With r2SCAN+rVV10, we obtain for the reaction O-SiH2(NEt2)* + N2O → O-SiH(NEt2)(OH)* + N2 (oxidant's insertion; following O-H* + SiH2(NEt2)2 → O-SiH2(NEt2)* + HNEt2; the grafted Si is bonded to one O of the surface) on hydroxylated α-cristobalite SiO₂(101) with 4.9 single silanols per nm² (1.63 nm² cell) a length of the newly formed Si-O bond in the product of 1.63 Å and a length of the newly formed H-O bond in the product of 0.96 Å. Calculations on the etch step (*Si)2Si(OH)2 + H2O(g) → (*Si)Si(OH)3 + *SiH (H2O breaking the Si-Si back bond; once the site has reacted with 1 H2O) on Si(100)-(2×1), with one H on each dimer atom (1.18 nm² cell) with r2SCAN+rVV10 yield a new Si–O bond length in the product of 1.64 Å and a new Si–H bond length in the product of 1.49 Å.